First-principles data

HSE06 + spin-orbit coupling predicts that the junction between ZnS1−xTex (x = 0.1875) and ZnxMg1−xS (x = 0.6875) on a (110) Zn0.6875Mg0.3125S substrate has an electron barrier from the first layer into the second of 0.144 eV, a hole barrier from the first layer into the second of 1.064 eV, a computed first layer's gap of 2.412 eV and a computed second layer's gap of 3.621 eV.
dielectric-dependent PBE0 predicts that the a-Be0.8Si0.2O1.2/GaN insulator-semiconductor interface (remark: a learned potential made the glass) has a computed insulator gap of 8.355 eV.
r²SCAN+rVV10 gives Pm-3m TbMg(111) on C2/m ZnV2O6(201) (remark: this method failed a lab check: work of separation) a work of separation of 5.00 J/m².
r²SCAN with HSE06 band edges gives TaC on top of InGaP2(001) (remark: this method failed a lab check: a barrier's change between two contacts on one III–V crystal; this method failed a lab check: a barrier's change between two nitrides or other such compounds on Si or Ge) an electron barrier of 0.69 eV and a hole barrier of 1.04 eV.